Simulation summary

* Mg6IrZn [I4/mmm, #139]: optB86b-vdW density of states within about 0.4 eV of the Fermi level 0.321 states/eV per atom
* TiCuSb [I4/mmm, #139], neutral V_Ti defect, 30-atom cell, chemical potentials of the pure elements: DFT (LDA) (remark: doubtful: it includes the strain energy of another functional's geometry) formation energy 0.81 eV
* Tl2MnCl6 [Fm-3m, #225]: hybrid DFT (HSE06) net magnetic moment 0.33 μB/atom
* LaAs5 [P21/m], neutral La vacancy, 36-atom cell: DFT (r2SCAN) theoretical gap between filled and empty levels 0.000 eV